First-principles data

Calculations on WC-type MoN(11-20) surface (7.1 Å film) with DFT (PBEsol) yield a surface energy of 2.3 J/m2.